Computed values

With DFT-LDA, we obtain for triclinic C14H8Fe2N6O4S4 [P-1] (pressurized to 4 GPa) a net magnetization of 0.05 μB per atom.